DFT results

[HSE06 at r²SCAN's lattice] MgO, Sc_Mg-B_Mg pair, charge state 0, C1 symmetry: mean B–O distance (defect B to 2 O neighbours) = 1.472 Å
[r2SCAN] Al3Ni2 (#164), free-standing 1.2 nm thick (11-20) film, 6-monolayer film, J ∥ [1-100], 300 K (remark: not checked against measurements): conductance per unit width in the ballistic limit (Fermi energy shifted by -0.2 eV) = 9.24 G₀/nm, conductance per unit width in the ballistic limit (Fermi energy shifted by -0.1 eV) = 8.47 G₀/nm, conductance per unit width in the ballistic limit (Fermi energy shifted by +0.1 eV) = 8.63 G₀/nm, conductance per unit width in the ballistic limit (Fermi energy shifted by +0.2 eV) = 9.40 G₀/nm
[DD-RSH-CAM] zinc-blende SZn (#216), Li_i: shortest Li–S bond length, q = +1 = 2.30 Å
[r2SCAN] a-In-Ga-Zn-O (In:Ga:Zn = 1:1:2) containing an O_i defect, site whose q = 0 relaxed structure is a peroxide, cation distances 1.97 Å (Ga) and 2.05 Å (Ga) for one O, 1.92 Å (Ga) and 1.95 Å (Zn) for the other (remark: a learned potential made the glass; not checked against measurements, and a related check on crystals missed; one site in one model; includes a lasting rearrangement of the glass): transition level (0/−2) above E_v = 0.58 eV
[r2SCAN] amorphous In-Ga-Zn oxide (In:Ga:Zn = 1:2:1), In atom (bonded to 5 O; 3.99 Å from the defect) at an O vacancy (charge 0; the missing O was bonded to 1 In, 1 Ga and 1 Zn; nearest metals Ga at 1.7 Å, In at 1.8 Å, Zn at 1.9 Å, Ga at 3.7 Å and In at 4.0 Å) (remark: not checked against measurements; a learned potential made the glass; with the core hole its sign may differ): initial-state In 1s core-level binding energy shift relative to the In average in the defect-free film = 0.25 eV, In 1s binding energy shift without final-state effects, relative to the same atom in the absence of the defect = 0.12 eV
[TASK on r²SCAN geometries] Cd-substituted 3C-SiC (F-43m) at a doping level of 1.5×10²¹ atoms/cm³ (3.12% of C lattice positions), non-SOC calculation, ordered array of neutral impurities, host at its undoped r2SCAN lattice constants (remark: not checked against measurements; its carriers are neither clearly free nor bound): shift due to doping of the lowest-energy majority-spin level arising from the splitting of the valence band maximum (VBM) = -0.292 eV, spectral weight of the lowest component of the split valence band maximum in the majority-spin channel = 82 %, doping-induced valence-band-edge shift ΔE_v for the second-lowest split component (majority spin) = 2.065 eV, spectral weight of the second-lowest majority-spin level derived from the valence-band edge = 12 %
[HSE06] Y,Cl-codoped monoclinic ZrO2 (P21/c) with Y on 3.12% of cation sites and Cl on 1.56% of anion sites, fully relaxed, single Zr31YO63Cl SQS: average clamped static dielectric constant = 19.7, smallest principal component of the clamped static dielectric tensor = 16.6, intermediate principal low-frequency dielectric constant at constant strain, ionic plus electronic = 20.3, largest principal low-frequency dielectric constant, clamped (fixed strain) = 22.1
[optB88-vdW//rev-vdW-DF2] SiH3CH3 on (CH3)3CN-precovered (2.4 nm⁻²) Si-terminated tetragonal MoSi2(112), in-plane cell area 1.65 nm² (remark: the same calculation in rev-vdW-DF2 missed its lab check on clean surfaces; the clean surface's cell may differ in width): shift in adsorption energy vs. the clean surface (positive if weaker) = -0.03 eV
[PBEsol on HSE06 geometries] 4H-CSi (#186), Os_Si, 4H polytype, charge -1, spin 1/2, on the hexagonal site of Si, about Cs symmetry, nucleus: Si with 4 C at 1.88 to 1.90 Å, 3.09 Å from the atom with the most spin, mean of 2 alike (remark: the isotropic part lacks core polarization): isotropic HFCC of ²⁹Si = -10.5 MHz, ²⁹Si anisotropic hyperfine parameter b (with A∥ = a + 2b) = -0.82 MHz
[r²SCAN+rVV10//rev-vdW-DF2] surface step from the adsorbed cyclopentadienyl ring to the CHCHCHCHCH adsorbate on platinum (111) (remark: the same calculation in rev-vdW-DF2 missed its lab check): activation energy from the adsorbed reactant = 1.44 eV
[HSE06] monoclinic ZrO2 (P21/c), Nb on Zr's site next to Si on Zr's site, charge 0, spin 1/2, about C1 symmetry, nucleus: O with 1 Nb at 2.00 Å and 2 Zr at 2.11 to 2.19 Å, 2.0 Å from the atom with the most spin: ¹⁷O HFC principal value A_ii (lowest in magnitude) = -5.52 MHz, ¹⁷O principal hyperfine coupling constant (middle by magnitude) = 6.70 MHz, largest-magnitude principal value of the ¹⁷O hyperfine tensor = 9.44 MHz, core contribution to the ¹⁷O Fermi contact term = 1.27 MHz
[r²SCAN+rVV10] a shorted capacitor of wurtzite Al0.67Sc0.33N (0001) between Ti-ended TiN(111) electrodes, 8 cation planes thick, ordered alloy with zigzag chains of the rarer cation, rock-salt TiN strained to fit the film, abrupt single-domain model, with Nb in place of the metal of the electrode's first plane at its top interface, polarized toward the top interface (remark: not checked against measurements; the electrode is strained by up to 5.6%): out-of-plane electric field E_film (negative if opposed to the polarization P) = 5.4 MV/cm
[HSE06 on r²SCAN geometries] amorphous Ga-Zn-O with Ga:Zn = 2:1, Ga atom (bonded to 5 O at 1.87 to 1.95 Å), quenched structure 5, no defects (remark: such values missed their lab check; a learned potential made the glass; the sign means little, as η is near 1): ⁷¹Ga quadrupole coupling constant (C_Q) = -11.9 MHz
[HSE06 ΔSCF on r²SCAN geometries] amorphous Ga-Zn oxide (Ga:Zn = 5:1), O atom (of a hydroxyl; neighbours Ga at 1.91 Å (which has 4 O), Zn at 1.98 Å (4 O), Zn at 2.24 Å (5 O); H at 1.005 Å; 1.01 Å from the defect) at an O vacancy holding two H (charge +2; as one H on metal and a hydroxyl; the missing O was bonded to 3 Ga; nearest metals Ga at 1.8 Å, Ga at 1.8 Å, Ga at 2.5 Å, Ga at 3.3 Å and Ga at 3.4 Å) (remark: a learned potential made the glass; without the cell's charged background, about 0.2 eV higher per unit of positive charge): O 1s core-level binding energy shift relative to the O average in the defect-free film = 1.33 eV
[HSE06 on r²SCAN geometries] N2OSi2, recoiling O atom, single 18.8 eV recoil event, 200-atom sinoite supercell with a > b > c at 0 K, struck atom 2-fold coordinated by Si, momentum along [-0.18 0.26 1], at 61° to the direction of a bonded atom, initial line of flight passing 1.3 Å from the N atom 2.5 Å ahead (remark: not checked against measurements): total formation energy of the relaxed residual defects = 7.52 eV
[DD-r²SCAN] cubic Y2O3 (Ia-3), Hf on Y's site next to interstitial O, in its lowest form at each charge (remark: not checked against measurements): charge-state -2 relaxation volume, Fermi level pinned to the valence band edge = 3.6 Å^3, trace of the relaxation volume tensor for q = -2, E_F at the CBM = -5.8 Å^3
[PBEsol] C diffusion along the Σ5 (001) twist grain boundary in fcc Ir (remark: the same calculation in r2SCAN missed its lab check): sum of migration energy along [310] and any defect formation energy = 1.25 eV, sum of migration energy along [-130] and any defect formation energy = 1.25 eV, change in diffusion activation energy from bulk to boundary (direction of lowest activation energy) = -0.49 eV, minimum Q_gb plus segregation energy, relative to lattice diffusion = -1.54 eV
[r²SCAN+rVV10] unsupported (0001) nanosheet of 7 cation layers taken from the wurtzite polymorph of AlN (P6_3mc), 2×2 cell, 3 pairs of OH⁻ (+ face) and H⁺ (− face), 1 Al → In per 33 Å² cell, dopants in the outermost cation plane at the + face (remark: this method missed its lab check): In segregation energy relative to the film centre, negative when favourable = -1.254 eV per In
[HSE06] cubic La2O3, W_La, 24d Wyckoff site, 6-fold oxygen coordination, average distance 2.45 Å, chemical potentials equal to those of the pure elements (remark: a hybrid suits this metal reservoir poorly; not checked against measurements): defect formation enthalpy with the Fermi energy at midgap = 3.41 eV, favored charge state for the Fermi level at the gap center = 3 e, charge-state +3 formation energy (E_F at the VB maximum) = -4.00 eV, charge-state +2 formation energy (E_F at the VB maximum) = -0.74 eV, charge-state +1 formation energy (E_F at the VB maximum) = 2.78 eV, charge-state 0 formation energy (E_F at the VB maximum) = 6.79 eV
[DD-PBE0 on HSE06 geometries] monoclinic HfO2, N_i-Ti_Hf pair, charge +2, spin 1/2, about C1 symmetry, nucleus: Ti with 7 O at 1.88 to 2.22 Å and 1 N at 2.59 Å, part of the defect, 2.59 Å from the atom with the most spin (remark: not checked against measurements): quadrupole coupling constant eQV_zz/h for titanium-47 = -34.9 MHz
[r²SCAN ΔSCF on r²SCAN+rVV10 geometries] β-Si3N4 (0001) surface without adsorbates, C atom (bonded to 3 H and Al, and to Si of the surface) of intact adsorbed AlMe2(OiPr), adsorbate coverage of 0.67 per nm² (remark: its lab check passed, but had no case like this; the surface is metastable, as it has a lower form; at best metastable, as a reacted form is lower): BE(C 1s) relative to E_vac of the surface prior to adsorption (single-line experimental calibration) = 291.16 eV
[r2SCAN] RhSi (#198), B20 structure, shear on the (001) plane in the [010] direction, all other stress components relaxed to zero: shear force per unit deformed area at 1.4% shear strain = 1.44 GPa, shear force per unit deformed area at 3.5% shear strain = 3.55 GPa, shear force per unit deformed area at 7% shear strain = 6.86 GPa, shear force per unit deformed area at 10.5% shear strain = 9.60 GPa, shear force per unit deformed area at 12.2% shear strain = 10.6 GPa, shear force per unit deformed area at 14% shear strain = 11.3 GPa
[rev-vdW-DF2] clean (110) surface of molybdenum, band of the antisymmetric Mo-C stretch of C bonded to three Mo and O (mixed with the skeletal bend at C bonded to three Mo and O; one mode per cell) at the reacting site after the step Ru(dmbd)(CO)3 → Ru(dmbd)(CO)2* + CO* (dmbd = 2,3-dimethylbutadiene), in-plane cell area of 1.1 nm² (remark: the product may have lower forms): mean bond distance of the stretching bonds = 2.328 Å
[PBEsol] α-cristobalite SiO2(101) surface with 4.9 single silanol groups per nm², band of the Si-O stretch of OH bonded to Si (the lower in wavenumber of 2 such; one mode per cell) at the reacting site after the step O-H* + Hf(MeCp)2Me(OMe) → O-Hf(MeCp)2(OMe)* + CH4, in-plane cell area of 1.6 nm² (remark: not checked against measurements; another conformer than in r2SCAN+rVV10; the product may have lower forms; rough, from few k-points): total in-plane IR intensity per cell (both components added) = 16 km/mol
[r2SCAN] ordered ZnSe0.25S0.75 (#215), Pt_i, alloy with an ordered atomic arrangement: Bader charge of the Pt atom in charge state +2 = 0.07 e, Bader charge of the Pt atom in charge state +1 = -0.13 e, Bader charge of the Pt atom in charge state 0 = -0.31 e
[rev-vdW-DF2] bare bixbyite In2O3(111), band of the In-O stretch of O bonded to Hf and three In (mixed with the In-O stretch of O bonded to Hf and two In; symmetric Hf-Cl stretch of Cl bonded to Hf; one mode per cell) at the reacting site after the step HfCl4 → HfCl3* + Cl*, in-plane cell area of 1.8 nm² (remark: the product may have lower forms): mean bond distance of the stretching bonds = 2.242 Å
[rev-vdW-DF2] stack of two identically oriented GaS monolayers with a lateral offset midway between those of AbbA BccB and AbbA CaaC, under +2% biaxial strain, stacking listed bottom to top, anions in uppercase (remark: not checked against measurements): total energy relative to the AbbA BccB-stacked bilayer = 15.06 meV per unit cell, d_int (distance between the layers' facing atomic planes) = 3.217 Å
[rev-vdW-DF2] surface dissociation step CH2CHCHCO* + * → CH2CCHCO* + H* on Al/Ru-terminated RuAl(110) (remark: this method missed its lab check): activation energy from the adsorbed reactant = 0.68 eV, E_TS relative to the gas-phase reactant = -2.15 eV
[PBEsol] wurtzite AlN with 8.33% Mg and 8.33% Ti on the cation sublattice, (0001) epitaxial film, biaxial strain of -1%, alloy modelled by one Al40Mg4Ti4N48 SQS, spatially uniform P reversal passing through hexagonal BN-like layers (remark: the same calculation in r2SCAN+rVV10 missed its lab check; real films switch at far lower fields): forward intrinsic coercive field (maximum-slope estimate from the switching path) = 32.0 MV/cm, intrinsic coercive field from the maximum slope of the switching path, backward = 30.7 MV/cm
[r2SCAN] low-density amorphous structure of InGaZnO4 at 5.24 grams per cubic centimetre, O atom (neighbours Zn at 1.92 Å (which has 4 O), In at 2.07 Å (4 O), In at 2.12 Å (4 O); 1.87 Å from the defect) at an O vacancy (charge +2; the missing O was bonded to 1 In, 1 Ga and 1 Zn; nearest metals Zn at 1.8 Å, In at 2.3 Å, Ga at 2.5 Å, Ga at 3.5 Å and In at 4.0 Å) (remark: such values missed their lab check; a learned potential made the glass; includes a lasting rearrangement of the glass): nuclear quadrupole coupling constant C_Q of ¹⁷O = 6.32 MHz, asymmetry parameter of the nuclear quadrupole interaction = 0.10
[ωB97X-D3(BJ)] reactant adduct in the vapor-phase protolysis step In(OH)F2 + H2O → In(OH)2F + HF, total electron spin 0: H-F internuclear distance for the bond formed in going from reactants to products = 2.50 Å, H-F Mayer bond order (bond formed by the reaction) = 0.00
[PBEsol ΔSCF on r²SCAN geometries] zinc-blende CdTe (F-43m), I on Te's site, charge +1, atom: Te with 4 Cd at 2.79 to 2.86 Å, 4.7 Å from the defect (remark: such values missed their lab check, which had only other elements): Te 3d core-electron binding energy shift (ΔCEBE) relative to the pristine lattice = 0.29 eV